First-principles data

Q: What does r2SCAN+rVV10 give for a shorted capacitor of tetragonal (P42/nmc) Hf0.5Zr0.5O2 (100) between Ni(001) electrodes (8 cation planes thick, ordered alloy, clamped to the polar phase's lattice, pseudocubic indices, fourfold axis in the plane along the polar phase's long axis, fcc Ni strained to fit the film, abrupt single-domain model, at the wider of its two interfaces) (remark: not checked against measurements)?
A: The density of atomic contacts across the interface between film-side Hf and electrode-side Ni is 11.4 per nm², the shortest Hf(film)–Ni(electrode) distance is 2.75 Å and the average contact length d_avg from hafnium in the film to nickel in the electrode is 3.10 Å.

Q: What does r2SCAN+rVV10 give for the reaction Zn-O + H2 → Zn-H + H-O of one molecule with one Zn-O bond in ZnSnO3 glass (at one 2.07 Å bond picked for a low transition state, with the attacked Zn bonded to 4 O, and the leaving O to 3 Zn and 1 Sn at angles of 97°, 111° and 125° to the bond, at the transition state) (remark: a learned potential made the glass; reducing the cations instead may be far more favourable)?
A: The Bader atomic charge Q of the attacked zinc centre is 1.27 e, the Bader charge on the leaving O atom is -1.21 e, the Bader charge on the attacking H atom of the molecule is -0.33 e and the Bader charge on the transferred H atom is 0.34 e.

Task: estimate the optB88-vdW on rev-vdW-DF2 geometries result for an ordered monolayer of the carboxylic acid C9H18O2 (R-COOH → RCOO* + ½ H2, R = octyl) on uncoated W2N(001) in the tetragonal β-Mo2N structure type (coverage 5.46 molecules nm⁻², 1 per surface cell) (remark: not checked against measurements; the uncoated surface has a lower, rebuilt form).
Answer: per-molecule reaction energy ΔEr (from the uncoated surface and gaseous reactant, ΔEr < 0 favorable) -3.82 eV

Q: What does optB86b-vdW give for a bilayer of GaSe-type Ga2SeTe (Te-Ga-Ga-Se from the bottom) on ZrSe2 in AbC AbbA stacking (stacking sequence read from the bottom up, capital letters denote anions, lattice-matched by strain) (remark: not checked against measurements; rough, as the gap is nearly or fully closed)?
A: The electrostatic potential jump from the vacuum below to the vacuum above is 21.3 mV, the interlayer shear frequency ωS in the rigid-layer model is 15.5 cm⁻¹ and the interlayer breathing mode frequency in the rigid-layer approximation is 28.2 cm⁻¹.

Task: estimate the PBEsol on HSE06 geometries result for a Pd-for-Zr substitution (Pd_Zr) in monoclinic O2Zr [#14] (charge -3, spin 1/2, about C1 symmetry, nucleus: O with 2 Zr at 1.95 to 2.06 Å and 1 Pd at 2.09 Å, 2.09 Å from the atom with the most spin).
Answer: Fermi contact hyperfine coupling a_iso of ¹⁷O -43.4 MHz, electron–nuclear dipolar coupling constant T for ¹⁷O (A∥ = A_iso + 2T) -7.30 MHz, e²qQ/h for ¹⁷O -2.23 MHz and site spin magnetisation (Voronoi-cell integration) 0.051 electrons

Q: What does HSE06 on r2SCAN geometries give for an O atom (bonded to 1 In, 1 Ga and 2 Zn; 3.02 Å from the defect) at interstitial H (charge -1; as H on metal; nearest metals Zn at 1.7 Å, Zn at 1.9 Å, Zn at 2.5 Å, Zn at 2.8 Å and Zn at 3.1 Å) in In-Ga-Zn oxide (amorphous, 2:1:3 metal atomic ratio) (remark: such values missed their lab check; a learned potential made the glass; usually not the lowest form at this charge; includes a lasting rearrangement of the glass)?
A: The nuclear quadrupole coupling constant C_Q of ¹⁷O is -2.07 MHz.

Task: estimate the LAK on r2SCAN geometries result for Se-doped AlN (P63mc, 6.25% of N sites substituted, 3.0×10²¹ cm⁻³) (neutral dopants on a regular lattice, r2SCAN cell of the dopant-free crystal, SOC off) (remark: not checked against measurements; the structure may be peculiar to so small a cell).
Answer: theoretical centroid of the minority-spin Se p-derived in-gap level, measured from the valence band maximum 0.10 eV, theoretical onset of the minority-spin Se p-derived gap state above the VBM -0.46 eV, theoretical top of the minority-spin-channel Se p defect band in the gap, referenced to the VBM 0.55 eV, occupancy of the minority-spin Se p-like gap state 100 % and on-site Se contribution to the minority-channel Se p state in the forbidden gap 33 %

Q: What does r2SCAN+rVV10 give for a surface Cu atom (bonded to 9 Cu, and to Si of the adsorbate; level with the adsorbate-free surface's top heavy atom; one of 2 alike) beside the adsorbed product of the step SiH2Cl* → SiH2* + Cl* (earlier: SiH2Cl2 dissociates at its bond to Cl) on Cu(111) (clean surface) (surface coverage 1.14 nm⁻²) (remark: the product may have lower forms)?
A: The shortest Cu–Cu bond is 2.46 Å, the length of the longest copper–copper bond is 2.60 Å and the distance from surface Cu to the bonded Si atom of the adsorbate is 2.29 Å.

Task: estimate the PBEsol on rescaled r2SCAN geometries result for hydrogen trapped by the boron vacancy in hafnium boride HfB2 [#191] (remark: not checked against measurements).
Answer: log₁₀ cv for 50% H trapping at 100 °C (cv in vacancies per host atom) -27.5, log₁₀ cv for 50% H trapping at 400 °C (cv in vacancies per host atom) -15.7 and log₁₀ cv for 50% H trapping at 800 °C (cv in vacancies per host atom) -10.2

Task: estimate the RPBE//rev-vdW-DF2 result for CH3N(CH3)CH2C(CH3)O adsorbed on (110)-oriented, Al/Ni-terminated NiAl after prior adsorption of 6.4 O atoms per nm² (slab cell with a surface area of 0.94 nm²) (remark: the same calculation in rev-vdW-DF2 missed its lab check on clean surfaces; the surface itself rearranges; the layer rearranges into a higher form than its reference, and a lower one may exist; the search may have missed a lower arrangement of the layer).
Answer: adsorption energy E_ads (negative = bound) -0.11 eV and adsorption energy difference from the bare surface (positive if weaker) -0.29 eV

Task: estimate the DFT-HSE06 result for the N-Nb pair (N_i–Nb_Hf) in monoclinic HfO2 (charge -1, spin 1/2, about C1 symmetry, nucleus: O with 3 Hf at 2.14 to 2.24 Å and 1 Nb at 2.23 Å, 2.23 Å from the atom with the most spin) (remark: this charge is never the stable one).
Answer: Fermi contact hyperfine coupling a_iso of ¹⁷O -0.34 MHz, electron–nuclear dipolar coupling constant T for ¹⁷O (A∥ = A_iso + 2T) -4.05 MHz, e²qQ/h for ¹⁷O -1.03 MHz, EFG asymmetry (Vxx − Vyy)/Vzz 0.10, site spin magnetisation (Voronoi-cell integration) 0.038 electrons and spin-up minus spin-down p occupation in the atom's PAW sphere 0.010 electrons

Task: estimate the PBEsol ΔSCF on r2SCAN+rVV10 geometries result for a Br atom (bonded to Si, and to Ir of the surface; one of 3 alike) of intact adsorbed SiBr4 on p(2×2)-O/Ir(111) (0.25 ML, fcc hollow) (surface coverage 0.98 nm⁻²) (remark: its lab check passed, but had no case like this; at best metastable, as a reacted form is lower).
Answer: EB(Br 3d5/2) (EF = 0, calibrated to one experimental line) 68.74 eV